Within DFT-r2SCAN, BaCu2Ge2 (P4/nmm) is found to have a N(EF) of 0.49 per eV per atom.
Within DFT-r2SCAN, tetragonal Sr2YRh4Sn3 (P-4m2) is found to have a N(EF) of 0.48 per eV per atom.